Computed values

compound, system, method, remark, result
SiHI2 adsorbate on the NiSi(111) slab with mixed Ni–Si termination and a pre-existing Cl adlayer of 6.9 atoms/nm², 1.16 nm² cell, RPBE//rev-vdW-DF2, the same calculation in rev-vdW-DF2 missed its lab check on clean surfaces, "ΔEf (vs. HI(g), SiH4(g), H2(g)) 0.12 eV"
C on Si's site near the interface of nitrided SiO2 on the polar faces of 4H-SiC, "3.9 Å into the 4H-SiC from interface 2, the C face, (000-1), of 4H-SiC against nitrided SiO2, at a site bonded to 4 C, Fermi level at the VBM of 4H-SiC, against graphite and Si", HSE06, one site in one model; not checked against measurements, formation energy for a defect charge of +1 4.28 eV; formation energy for a defect charge of 0 4.01 eV; formation energy for a defect charge of -1 7.72 eV; formation energy for a defect charge of -2 10.74 eV
an O vacancy near the interface of HfO2 on GaN(0001), "1.5 Å into the amorphous HfO2 from interface 2, the N face, (000-1), of GaN against HfO2, at a site bonded to 3 Hf, Fermi level at the VBM of GaN, against O2 molecules", HSE06, one site in one model; a nearby site is lower; a lower state of another sort isn't counted; the defect moves or rebonds away from this site; a lower structure may be missing; not checked against measurements, formation energy for a defect charge of +2 3.41 eV
cyclo[C(CH2C)CHCHCHCH] adsorbed on Ir(100), -, RPBE//rev-vdW-DF2, the same calculation in rev-vdW-DF2 missed its lab check, formation energy referenced to gas-phase CH4 and H2 7.31 eV
BH2 adsorbate on the Mo(110) slab with a pre-existing adlayer of 2.3 Cp rings/nm², 1.75 nm² cell, optB88-vdW//rev-vdW-DF2, the same calculation in rev-vdW-DF2 missed its lab check on clean surfaces, formation energy referenced to gas-phase BH3 and H2 -2.39 eV
Ni(CH2CHCH2)Cp adsorbed on Al/Ni-terminated NiAl(110) precovered with 10.7 H per nm², 0.94 nm² cell, r²SCAN+rVV10//rev-vdW-DF2, the same calculation in rev-vdW-DF2 missed its lab check on clean surfaces, energy of formation relative to gaseous CpNi(C3H5) -0.61 eV; adsorption energy penalty vs. the clean surface (positive = weaker binding) 0.06 eV
an As vacancy near the interface of pseudomorphic Al0.25Ga0.75As on GaAs(001), "3.5 Å into the GaAs from interface 1, at a site bonded to 4 Ga, Fermi level at the VBM of GaAs, against grey As", HSE06, one site in one model; not checked against measurements, formation energy for a defect charge of +3 3.15 eV; formation energy for a defect charge of +2 3.24 eV; formation energy for a defect charge of +1 3.01 eV; formation energy for a defect charge of 0 3.76 eV; formation energy for a defect charge of -1 4.36 eV
Si(CH3)(OC(CH3)(CHC(CH3)(O))) adsorbed on Pt(111), -, rev-vdW-DF2, this method missed its lab check, "E_f (vs. CH4(g), SiH4(g), H2O(g), H2(g)) 1.87 eV"
interstitial O near the interface of HfO2/SiO2 on Si(001), "0.8 Å into the Si from interface 1, the upper (001) face of Si against SiO2, bonded to 2 Si at charge 0, bonded to 2 Si at charge -2, Fermi level at the VBM of Si, against O2 molecules", r2SCAN, one site in one model; not converged with the cell's size; its depth differs with its charge; not checked against measurements, formation energy for a defect charge of -1 1.11 eV
BH2 adsorbed on the Rh(111) surface with 1.9 preadsorbed acetylacetonate ligands per nm², "1.57 nm² cell, acac: acetylacetonate", rev-vdW-DF2, this method missed its lab check on clean surfaces, formation energy referenced to gas-phase BH3 and H2 -2.23 eV
"Si vacancy near the interface in a HfO2/SiO2/Si0.75Ge0.25(001) stack, Si0.75Ge0.25 strained to Si", "1.6 Å into the Si0.75Ge0.25 from interface 4, the lower (001) face of Si0.75Ge0.25 against SiO2, at a site bonded to 4 Si, Fermi level at the VBM of Si0.75Ge0.25, against Si", r2SCAN, one site in one model; includes a wider rearrangement of the stack; not checked against measurements, formation energy for a defect charge of -1 2.63 eV; formation energy for a defect charge of -2 3.33 eV
CH3C(CH2)CH2 adsorbed on Al/Ru-terminated RuAl(110), -, optB88-vdW//rev-vdW-DF2, the same calculation in rev-vdW-DF2 missed its lab check, formation energy referenced to gas-phase CH4 and H2 2.29 eV
missing N atom near the interface of a Si3N4 film on GaN(1-100), "1.3 Å into the amorphous Si3N4 from interface 2, at a site bonded to 3 Si, Fermi level at the VBM of GaN, against N2 molecules", HISS, one site in one model; not checked against measurements, formation energy for a defect charge of 0 3.80 eV
atomic H adsorbed on Ni-terminated δ-Ni2Si(100) (axes b < a < c) precovered with 7.6 H per nm², 1.05 nm² cell, optB88-vdW//rev-vdW-DF2, the same calculation in rev-vdW-DF2 missed its lab check on clean surfaces, E_f [reference species: H2(g)] -0.11 eV; adsorption energy penalty vs. the clean surface (positive = weaker binding) 0.10 eV
interstitial H in the near-interface region of the Al2O3/As-terminated GaAs(001) system, "3.5 Å into the amorphous Al2O3 from interface 2, the lower As-terminated (001) face of GaAs against Al2O3, bonded to 1 O at charge +1, bonded to 1 Al at charge -1, Fermi level at the VBM of GaAs, against H2 molecules", HSE06, one site in one model; its depth differs with its charge; not checked against measurements, formation energy for a defect charge of -1 1.24 eV
CH2 adsorbed on the CH3-precovered Si-terminated NbSi2(10-12) surface (7.8 CH3/nm²), 1.53 nm² cell, optB88-vdW//rev-vdW-DF2, the same calculation in rev-vdW-DF2 missed its lab check on clean surfaces; the surface itself rearranges; an adsorbed state may be short-lived; may include a further rebuilding of the surface, formation energy referenced to gas-phase CH4 and H2 1.09 eV; adsorption energy penalty vs. the clean surface (positive = weaker binding) 0.63 eV
surface-bound AlHI on aluminum-terminated Ni2Al3(10-11), -, optB88-vdW//rev-vdW-DF2, the same calculation in rev-vdW-DF2 missed its lab check, "E_form (ref. Al(s), HI(g)) -2.21 eV"
SiI2N(C(CH3)(NCH(CH3)2))(CH(CH3)2) on the Co/Si-terminated CoSi2(110) surface, -, optB88-vdW//rev-vdW-DF2, the same calculation in rev-vdW-DF2 missed its lab check, "formation energy relative to CH4(g), NH3(g), SiH4(g), HI(g) and H2(g) 2.47 eV"
interstitial O near the interface of amorphous Al2O3 on amorphous InGaZnO4, "6.0 Å into the amorphous InGaZnO4 from interface 2, bonded to 2 O at charge +2, bonded to 1 Ga + 3 In + 1 Zn at charge -2, Fermi level at the VBM of amorphous InGaZnO4, against O2 molecules", r2SCAN, one site in one model; not converged with the cell's size; not checked against measurements, formation energy for a defect charge of +1 0.67 eV